Q: What does PBEsol give for the Σ41 (910)[001] symmetric tilt grain boundary in bcc Mo (remark: the same calculation in r2SCAN missed its lab check; may depend on the cell's size)?
A: The grain boundary energy is 1.530 J/m².

Task: estimate the r2SCAN result for an asymmetric Σ3 (55-4)//(-1-18) tilt boundary about [1-10] in BCC W (remark: this method missed its lab check).
Answer: grain boundary energy 1.548 J/m² and GB excess volume per unit area 0.16 angstrom

Task: estimate the RPBE result for the (11-22)[1-100] symmetric tilt grain boundary in hcp Ru (remark: the same calculation in r2SCAN missed its lab check).
Answer: grain boundary energy 0.707 J/m²